With r2SCAN+rVV10, we obtain for the band of the O-H stretch of weakly hydrogen-bonded OH bonded to Si (the higher in wavenumber of 2 such; 2 modes per cell) at the reacting site before the step O-H* + BCl3 → O-BCl2* + HCl on α-cristobalite SiO2(101) surface with 4.9 single silanol groups per nm² (1.6 nm² per periodic cell) (remark: such values missed their lab check in r2SCAN+rVV10; rough for a hydrogen-bonded group) an anharmonic wavenumber ν̃_anh (Morse approximation) of 3582 1/cm.